Simulation summary

[DFT (PBEsol)] zinc silicon nitride (ZnSiN2) in P3m1 (remark: doubtful): static dielectric constant κ = 11
[DFT (r2SCAN)] CaAuO2 in C2/m: frequency of the lowest Γ-point optical mode (negative values denote imaginary frequencies) = 76.81 1/cm, Tr(κL)/3 at room temperature = 6.399 W/(m·K), κl,avg (300 K, no isotope scattering) = 6.426 W/(m·K)
[DFT (PBEsol)] Pb2CaS3 in P-3m1: volume = 25 Å3/atom
[DFT (r2SCAN)] Mo2IrSi3 in P4/mmm, +3% biaxial strain in the (110) plane, other dimensions held (remark: without LO-TO splitting): highest Γ-point phonon frequency = 328 1/cm
[MACE-MPA-0 (machine-learned potential)] In2Al5As4Bi3 in R3m, -1.6% strain applied along the [1-100] axis: volume = 29 Å3/atom
[optB88-vdW] LaCoC2 in Amm2: density of electronic states g(E) within roughly 0.2 eV on either side of the Fermi level = 0.391 states/eV per atom, Fermi velocity averaged over the Fermi surface = 2.001 10⁵ m/s
[GW (G₀W₀@HSE06)] InAlAsSb in Pmm2, (100) biaxial strain, ε = -1.2%: theoretical lowest direct band-gap energy E_dir = 1.251 eV
[DFT (r2SCAN)] Lu2Ru3Pt in R-3m, using the La2Ru3Pt cell parameters (remark: without LO-TO splitting): highest Γ-point phonon frequency = 200 1/cm